- h-boron nitride (P6$_{3}$/mmc, hexagonal), interstitial H atom next to a N-on-B antisite ($\mathrm{H_{i}}$–$\mathrm{N_{B}}$), at the measured lattice, charge -2, spin 1/2, about C1 symmetry, nucleus: N with 1 N at 1.35 Å and 2 B at 1.50 to 1.56 Å, part of the defect and with the most spin: DD-PBE0 on HSE06 geometries ¹⁴N Fermi contact hyperfine constant 25.8 MHz, nitrogen-14 anisotropic hyperfine parameter (A∥ − a)/2 29.0 MHz, ¹⁴N quadrupole coupling constant e²qQ/h 3.70 MHz, net unpaired spin inside the atomic Voronoi polyhedron 0.518 electrons
- beta-silicon nitride, Hg on the Si site (HgSi), charge -1, spin 1/2, about Cs symmetry, nucleus: N with 2 Si at 1.65 to 1.66 Å and 1 Hg at 2.07 Å, 3.39 Å from the atom with the most spin, mean of 2 alike: HSE06 ¹⁴N Fermi contact hyperfine constant 2.55 MHz, nitrogen-14 anisotropic hyperfine parameter (A∥ − a)/2 3.21 MHz, ¹⁴N quadrupole coupling constant e²qQ/h -1.74 MHz, asymmetry parameter of the electric-field-gradient (EFG) tensor 0.48, net unpaired spin inside the atomic Voronoi polyhedron 0.054 electrons, site-projected net spin of s character (PAW sphere) 0.002 electrons
- aluminum nitride (AlN), Sc on the Al site next to Mg on the Al site (ScAl–MgAl), charge 0, spin 1/2, about Cs symmetry, nucleus: N with 3 Al at 1.90 to 1.91 Å and 1 Mg at 2.21 Å, with the most spin: HSE06 ¹⁴N Fermi contact hyperfine constant 16.7 MHz, nitrogen-14 anisotropic hyperfine parameter (A∥ − a)/2 30.7 MHz, ¹⁴N quadrupole coupling constant e²qQ/h 5.03 MHz, asymmetry parameter of the electric-field-gradient (EFG) tensor 0.02, net unpaired spin inside the atomic Voronoi polyhedron 0.644 electrons, site-projected net spin of s character (PAW sphere) 0.014 electrons
- wurtzite GaN (P63mc), Cd on Ga's site next to Mg on Ga's site, charge 0, spin 1, about Cs symmetry, nucleus: N with 2 Ga at 1.92 Å, 1 Mg at 2.06 Å and 1 Cd at 2.21 Å, with the most spin: HSE06 ¹⁴N Fermi contact hyperfine constant 9.28 MHz, nitrogen-14 anisotropic hyperfine parameter (A∥ − a)/2 14.2 MHz, ¹⁴N quadrupole coupling constant e²qQ/h 4.70 MHz, asymmetry parameter of the electric-field-gradient (EFG) tensor 0.36, net unpaired spin inside the atomic Voronoi polyhedron 0.655 electrons, site-projected net spin of s character (PAW sphere) 0.015 electrons